[DFT-r2SCAN] Ta7Nb2 in P-3m1: average Ta Bader charge = -0.05 e, average Nb Bader charge = 0.18 e
[DFT-r2SCAN] CaRh6Ge3Sb in P-6m2: average Ca Bader charge = 1.42 e, average Rh Bader charge = -0.47 e, average Ge Bader charge = 0.24 e, average Sb Bader charge = 0.68 e
[DFT-r2SCAN] BaLaPd4 in F-43m: average Ba Bader charge = 1.07 e, average La Bader charge = 1.45 e, average Pd Bader charge = -0.63 e
[DFT-r2SCAN] Cu2AgZn6 in C2/m: average Cu Bader charge = -0.16 e, average Ag Bader charge = -0.22 e, average Zn Bader charge = 0.09 e
[r2SCAN+rVV10] Li2SeBr6 in P-31m: average Li Bader charge = 0.90 e, average Se Bader charge = 0.87 e, average Br Bader charge = -0.45 e
[r2SCAN+rVV10] FeCrSe4 in C2/m: average Fe Bader charge = 0.89 e, average Cr Bader charge = 1.21 e, average Se Bader charge = -0.53 e
[DFT-r2SCAN] CuPtPSe2 in Cmc21: average Cu Bader charge = 0.43 e, average Pt Bader charge = 0.00 e, average P Bader charge = 0.28 e, average Se Bader charge = -0.35 e
[DFT-r2SCAN] FeRh4Al3 in P4/mmm: average Fe Bader charge = 0.73 e, average Rh Bader charge = -1.72 e, average Al Bader charge = 2.05 e